DFT results

PBEsol ΔSCF on r2SCAN+rVV10 geometries gives a surface Hf atom (bonded to 6 O, and to Cl of the adsorbate; 0.8 Å below the adsorbate-free surface's top heavy atom; one of 4 alike) beside reacted NbCl5 (split into Cl4Nb (on Hf and O) and Cl (on Hf)) on pristine (-111) facet of m-HfO2 (coverage = 0.76/nm2) (remark: its lab check passed, but had no case like this; other products may be lower; less sure for a transition metal in a compound) a Hf 4f7/2 core-level shift with respect to the substrate line of 0.03 eV.
transition-state theory on r2SCAN+rVV10 gives the reaction N2H4 → NHNH2* + H* (dissociative adsorption) on pristine Cu(110) surface (periodic surface cell, 1.08 nm²) (remark: this method missed its lab check on barriers) a log10 of the rate coefficient in s⁻¹ for crossing the barrier out of the adsorbed state at 100 °C of 1.2, a log10 of the rate coefficient in s⁻¹ for crossing the barrier out of the adsorbed state at 200 °C of 3.7, a log10 of the rate coefficient in s⁻¹ for crossing the barrier out of the adsorbed state at 300 °C of 5.4 and a log10 of the rate coefficient in s⁻¹ for crossing the barrier out of the adsorbed state at 400 °C of 6.5.